Calculated properties

BeBr4Rb2 [P21/m, #11]
functional: r²SCAN+rVV10
nearest neighbours (Be–Br): 2.18 Å
nearest neighbours (Rb–Br): 3.33 Å

Cu15Nb2S20Ta3 [P-42m, #111]
functional: DFT (r2SCAN)
nearest neighbours (Nb–S): 2.31 Å
nearest neighbours (Ta–S): 2.31 Å
nearest neighbours (Cu–S): 2.35 Å